Q: What does LDA give for monoclinic Sn<sub>2</sub>Ag<sub>2</sub>Ba<sub>3</sub> [C2/m, No. 12]?
A: The DOS near E<sub>F</sub> (about ±0.2 eV) is 0.588 states/eV per atom.

Task: estimate the AM05 result for the (001) surface of TiVO4 [C2/m] (6.2 Å film).
Answer: largest atomic spin magnetic moment 0.869 Bohr magnetons

Q: What does HSE06 give for a Na<sub>Sr</sub> center in rhombohedral Bi<sub>2</sub>PdSrO<sub>6</sub> [R3, No. 146] (1 in every 4 substituted) (remark: doubtful)?
A: The calculated largest gap near E<sub>F</sub> is 1.026 eV.

Q: What does r²SCAN give for a 2D form of HfS<sub>2</sub>Cl<sub>2</sub>?
A: The electron affinity χ is 4.19 eV.

Q: What does HSE06 give for the tetragonal VK<sub>3</sub>O<sub>4</sub>(100) surface [I-42m, No. 121] (thickness t = 13.9 Å)?
A: The valence band maximum below the vacuum level is 5.73 eV.

Q: What does r2SCAN+SOC give for the (11-20) surface of In3Al2N4As [R3m] (3.5 Å film)?
A: The calculated energy gap is 1.84 eV.

Q: What does PBEsol give for Zn substituting for Al in Y2Cu4AlGe3 [P-4m2] (1 in 4)?
A: The substitution energy is 0.36 eV.

Task: estimate the HSE06 result for the (11-20) surface of Mn2Fe5Co [P3m1] (4.9 Å film) (remark: doubtful: the cells may differ in a second way, such as a distortion that only some of them made, so their differences needn't come from the stated change).
Answer: magnetization M 3.07 μ_B/atom

Task: estimate the HSE06 result for the tetragonal Au<sub>6</sub>PdMg(100) surface [I4/mmm, No. 139] (thickness t = 6.0 Å).
Answer: work function φ 4.72 eV

Task: estimate the AM05 result for the triclinic AgBaF<sub>5</sub>(010) surface [P-1, No. 2] (thickness t = 13.5 Å) (remark: doubtful: it includes the strain energy of another functional's geometry).
Answer: surface energy σ 0.38 J m-2

Q: What does PBEsol give for a Zn<sub>Au</sub> center (site 6 of 7) in triclinic Cu<sub>2</sub>Au<sub>13</sub> [P-1, No. 2] (1 in every 26 substituted)?
A: The DOS near E<sub>F</sub> (about ±0.4 eV) is 0.291 states/eV per atom.

Q: What does r²SCAN give for the orthorhombic Al<sub>2</sub>IrSc(001) surface [Cmcm, No. 63] (thickness t = 7.0 Å)?
A: The DOS near E<sub>F</sub> (about ±0.2 eV) is 0.438 states/eV per atom.

Task: estimate the LDA result for the tetragonal SnScSr(100) surface [P4/nmm, No. 129] (thickness t = 4.8 Å).
Answer: DOS near E<sub>F</sub> (about ±0.2 eV) 1.818 states/eV per atom

Q: What does r2SCAN+rVV10 give for an Ag<sub>Ru</sub> center in tetragonal Al<sub>4</sub>CuRu [I4/mmm, No. 139] (1 in every 4 substituted)?
A: The DOS near E<sub>F</sub> (about ±0.4 eV) is 0.368 states/eV per atom.

Q: What does EV93 give for the tetragonal In<sub>4</sub>CuAu(101) surface [P4/mmm, No. 123] (thickness t = 7.4 Å)?
A: The calculated energy gap is 0.00 eV.

Q: What does PBEsol give for CaPtGa [P-6m2]?
A: The DOS near E<sub>F</sub> (about ±0.4 eV) is 0.547 states/eV per atom.